α-cristobalite SiO2(101) with 4.9 single silanols per nm², surface O atom (bonded to H, and to Si of the adsorbate; accepting an H bond from O, donating an H bond to O; 0.9 Å above the adsorbate-free surface's top heavy atom) beside reacted SiH2 (turned into H3OSi (with OH from the slab, on Si)), coverage 0.61 per nm² | HSE06 ΔSCF on r2SCAN+rVV10 geometries (remark: its lab check passed, but had no case like this; other products may be lower) | binding energy E$_b$ of the oxygen 1s level with respect to the vacuum level of the surface without adsorbates (calibrated to one measured line): 538.15 eV | oxygen 1s core-electron binding energy shift (ΔCEBE) from the same level in the substrate: 0.20 eV